bare Cu(111), reaction HfCl4 → HfCl3* + Cl* at a full inhibitor layer of butanoic acid (bound by nPrCOOH → C4H7O2* + ½ H2; 6.1 per nm²), less one molecule per cell,, 1.48 nm² cell | optB88-vdW//r²SCAN+rVV10 (remark: not checked against measurements; the inhibitors move aside, over an unknown barrier; the top may be a constrained point on the way into the layer) | energy of the transition state with respect to the separated reactants: 0.36 eV | ΔE_TS, inhibited minus uninhibited surface, each at its best site: 1.06 eV
amorphous HfO2 surface bearing 6.7 OH groups per nm², reaction O-[C4H12NSi]* + MoO2Cl2 → O-MoO2Cl* + [C4H12NSi]Cl at a full inhibitor layer of bis(dimethylamino)dimethylsilane (bound by SiMe2(NMe2)2 + H* → SiC4H12N* + C2H7N; 1.7 per nm²), less one molecule per cell,, simulation cell cross-section 1.19 nm² | rev-vdW-DF2//r²SCAN+rVV10 (remark: not checked against measurements; one patch of a glass that a learned potential made) | energy of the transition state with respect to the separated reactants: 0.54 eV | E_a from the adsorbed state: 1.79 eV | reaction energy with the products still adsorbed, referenced to the separated reactants: -0.51 eV | E(separated products) − E(separated reactants): 0.31 eV
pristine W(110), reaction HfCl4 → HfCl3* + Cl* at a full inhibitor layer of butanethiol (bound by BuSH → C4H9S* + ½ H2; 6.1 per nm²), less one molecule per cell,, simulation cell cross-section 1.48 nm² | r²SCAN+rVV10 (remark: not checked against measurements; the inhibitors move aside, over an unknown barrier; the reference layer relaxed to a lower form; the top may be a constrained point on the way into the layer; the top of the way in, as none of the reaction's own was located) | energy of the transition state with respect to the separated reactants: 0.53 eV | ΔE_TS, inhibited minus uninhibited surface, each at its best site: 3.55 eV
pristine Ru(0001), reaction Ru(tmm)(CO)3 → Ru(tmm)(CO)2* + CO* (Ru(tmm)(CO)3 = tricarbonyl(trimethylenemethane)ruthenium) at a full inhibitor layer of 1-octanethiol (bound by OctSH → C8H17S* + ½ H2; 5.7 per nm²), simulation cell cross-section 1.57 nm² | r²SCAN+rVV10 (remark: not checked against measurements; a higher saddle may lie on the way; an unconfirmed saddle; the inhibitors move aside, over an unknown barrier) | energy of the transition state with respect to the separated reactants: 2.05 eV | E_a from the adsorbed state: 2.37 eV | ΔE_TS, inhibited minus uninhibited surface, each at its best site: 5.99 eV